DFT results

r2SCAN meta-GGA gives the (101) surface of Ni4Cu5 (I4/mmm) (9.5 Å film) a mean nearest-neighbor separation of 2.412 Å, an extent of the slab's atomic coordinates along the surface normal of 8.349 Å and a shortest nearest-neighbor distance of 2.346 Å.

r2SCAN meta-GGA predicts that FeCoNi₄ (P3m1, #156) has an electronic density of states near the Fermi level (within about 0.4 eV) of 1.024 states/eV per atom, an electron spin polarization in an energy window around EF of -72.80 % and a largest local magnetic moment (spin contribution) of 2.864 μB.

r2SCAN meta-GGA gives Cr₃MoFe₁₆Rh₄ (P4̄3m, #215) (remark: doubtful) a calculated energy band gap of 0.00 eV.

M06-SX predicts that a neutral missing La atom (v(La)) (site 1 of 2) in La₂Pd₂PAsO₂ (P4mm, #99) (calculated in a cell of 32 atoms) has an electronic density of states near the Fermi level (within about 0.4 eV) of 0.210 states/eV per atom.

BEEF-vdW gives the (101̄0) surface plane of Ti₃IrCo₂ (P3̄m1, #164) (3.7 Å slab) a work function φ of 3.95 eV.

HSE06 hybrid DFT gives FeCo₄Ni₈ (C2/m, #12) a magnetic moment per atom of 1.30 μB per atom.

DFT (PBEsol) predicts that a thin (001)-oriented layer of Au₃Ag₆In₂ (≈10-Å-thick layer with the outermost Ag substituted by Cu, indices in the ordered crystal's lattice basis) (remark: doubtful) has an electronic density of states near the Fermi level (within about 0.2 eV) of 0.310 states/eV per atom.

DFT (PBEsol) predicts that a thin (112̄0)-oriented layer of Zr₄GeC₂As (roughly 8 Å in thickness, outermost Zr sites occupied by Ti) has a work function φ of 3.94 eV.

r2SCAN meta-GGA gives a neutral missing Si atom (v(Si)) (site 2 of 2) in MoSi₃C₄ (Pmm2, #25) (calculated in a cell of 32 atoms) an electronic density of states near the Fermi level (within about 0.4 eV) of 0.358 states/eV per atom.

PET-OMAD-S (machine-learned potential) predicts that Ca at the Y position (Ca(Y)) (14-fold site) in Mg₃Y₄Ir (P4/mmm, #123) (1/16 substitution) has a ΔE_sub of 0.18 eV.

HSE06 hybrid DFT gives Co substituting for Ni in NiP2 (Pnnm) (1 in 8) an electronic density of states near the Fermi level (within about 0.4 eV) of 0.108 states/eV per atom.

DFT (PBEsol) gives SrMg₂Y (P4/mmm, #123) a lowest q = 0 optical phonon frequency ν_opt (minus sign if imaginary) of 89.24 cm-1.